Simulation summary

* elementary step *SiCl2 → *SiCl + *Cl over Sc/Si-terminated ScSi(010) (lattice parameters ordered c < a < b): r2SCAN+rVV10//rev-vdW-DF2 (remark: the same calculation in rev-vdW-DF2 missed its lab check; the saddle is mainly another motion than the bond's breaking) activation energy (E_a) relative to the adsorbed reactant state 0.01 eV, E_a,app (from the gas-phase reactant) -3.42 eV
* the aqueous cleavage of the Si-H bond of SiF3-H by acid hydrolysis with H3O⁺, 3 further explicit waters, etchant at 1 mol/L, an alternative to the lowest path found, associative path: ωB97M-V/C-PCM//B3LYP-D4 (remark: this method missed its lab check; probably too high, as the hydronium must stay beside the bond) activation free energy at 25 °C (largest rise from the reactants or any earlier minimum) 118.5 kJ/mol
* InGaZnO4 (amorphous), reaction Ga-O + CH3OH → Ga-OCH3 + H-O of one molecule with one Ga-O bond, one representative 1.86 Å bond, the attacked gallium having 5 O neighbours and the leaving O having 2 Ga, 1 In and 1 Zn neighbours at 91°, 100° and 158° from the bond: r2SCAN+rVV10 (remark: a learned potential made the glass; other bonds change too; includes a lasting rearrangement of the glass) ZPE correction to the energy of the reactant complex (relative to the isolated molecule and pristine glass) 0.09 eV
* hydroxylated α-Al2O3(0001) (15.3 bridging OH/nm²), C atom (bonded to 3 H and N; one of 4 alike) of intact adsorbed Zr(NEtMe)4, adsorbate coverage of 0.73 per nm²: HSE06 ΔSCF on r2SCAN+rVV10 geometries (remark: not checked against measurements) C 1s chemical shift relative to C bonded to 3 H and N in gaseous tetrakis(ethylmethylamido)zirconium, averaged over 4 such atoms -1.07 eV
* [Zr(C3H7NO2)(OH)4(H2O)] dissolved in water, distorted octahedral, singlet, ligand bound by 1 carboxyl O, protonated at amine N; ligand, in any protonation state: β-alaninate: B3LYP-D4/C-PCM with no outer waters O–H bond length for the most positively charged H 0.971 angstrom, ZPVE 484.5 kJ/mol, zirconium coordination number (CN) 6
* amorphous In-Ga-Zn oxide (In:Ga:Zn = 2:1:3), Zn atom (bonded to 4 O; to 5 O without the defect; 2.52 Å from the defect) at an O vacancy (charge 0; the missing O was bonded to 2 In, 1 Ga and 1 Zn; nearest metals In at 2.3 Å, In at 2.4 Å, Zn at 2.5 Å, Ga at 3.0 Å and Zn at 3.2 Å): HSE06 on r2SCAN geometries (remark: such values missed their lab check; a learned potential made the glass) ⁶⁷Zn C_Q -30.1 MHz
* reaction Hf(cyclo[C(CH2)CHCHCHCH])(MeCp)* → Hf(MeCp)* + cyclo[C(CH2)CHCHCHCH]* on Hf/N-terminated HfN(100): RPBE//rev-vdW-DF2 (remark: an adsorbate's ring lies on the surface, and has nearly left its metal; the barrier may be far too high, as the path may not begin at the reactant's lowest pose; DFT didn't follow the whole path) activation energy (E_a) relative to the adsorbed reactant state 1.23 eV
* low quartz (SiO2), Cu_i–C_O pair, overall spin moment 1 μB when the defect charge is -2, 0 μB when it is -3, metastable arrangement when it is -2: r2SCAN meta-GGA (remark: one charge is never the lowest (negative U); an unsure charge correction; such energies were too low in their lab check) E_em^vert (e⁻ capture, initial q = -2) 0.49 eV, Franck-Condon photoionization energy for electron release from charge -3 2.50 eV, vertical emission energy for radiative capture of a hole by the defect in charge state -3 4.11 eV, vertical photoionization energy for hole emission from charge state -2 6.12 eV
* amorphous oxide with a metal composition of In:Ga:Zn = 1:1:2, O atom (bonded to 1 In, 1 Ga and 1 Zn; 2.78 Å from the defect) at an O vacancy with one H 3.4 Å away (charge -1; as H on metal; the missing O was bonded to 1 Ga and 3 Zn; the metals nearest to the vacant site are Zn at 1.5 Å, Ga at 1.6 Å, Zn at 2.8 Å, Zn at 3.3 Å and Zn at 3.4 Å): r2SCAN meta-GGA (remark: such values missed their lab check; a learned potential made the glass; metals trap two of the electrons, and in HSE06 such forms are almost never as stable as charge +1) C_Q(¹⁷O) 4.41 MHz, electric-field-gradient (EFG) asymmetry η 0.43
* β-Ga2O3, Mg_Ga–Al_Ga pair, charge 0, spin 1/2, on the Ga site with 6 O at a mean 2.00 Å and the Ga site with 6 O at a mean 2.00 Å, about C1 symmetry, nucleus: Al with 6 O at 1.88 to 2.00 Å, part of the defect, 2.0 Å from the atom with the most spin: DD-PBE0 on HSE06 geometries (remark: the isotropic part lacks core polarization) ²⁷Al isotropic hyperfine coupling constant -15.8 MHz, ²⁷Al dipolar hyperfine coupling b (A_∥ = a_iso + 2b) 1.08 MHz
* amorphous Ga-Zn-O with Ga:Zn = 1:5, Zn atom (neighbours O at 1.93, 1.94 and 1.95 Å; H at 1.68 Å; nearest metal Ga at 2.82 Å; 1.68 Å from the defect) at an O vacancy with one H 2.1 Å away (charge -1; as H on metal; the missing O was bonded to 1 Ga and 2 Zn; the metals nearest to the vacant site are Ga at 1.4 Å, Zn at 1.7 Å, Zn at 1.7 Å, Zn at 2.9 Å and Ga at 3.2 Å): HSE06 ΔSCF on r2SCAN geometries (remark: not checked against measurements; a learned potential made the glass; metals trap two of the electrons, and in HSE06 such forms are almost never as stable as charge +1; without the cell's charged background, about 0.2 eV higher per unit of positive charge) Zn 2p core-level binding energy shift relative to the Zn average in the defect-free film -0.29 eV
* amorphous oxide with a metal composition of In:Ga:Zn = 10:1:1, In atom (bonded to 5 O; 2.89 Å from the defect) at interstitial H (charge +1; as a hydroxyl; nearest metals Zn at 2.5 Å, In at 2.8 Å, In at 2.9 Å, In at 2.9 Å and In at 3.0 Å): r2SCAN meta-GGA (remark: not checked against measurements; a learned potential made the glass; without the cell's charged background, about 0.2 eV higher per unit of positive charge; with the core hole its sign may differ) initial-state In 1s core-level binding energy shift relative to the In average in the defect-free film 0.96 eV, initial-state chemical shift of the In 1s XPS binding energy from the same atom's defect-free value 0.14 eV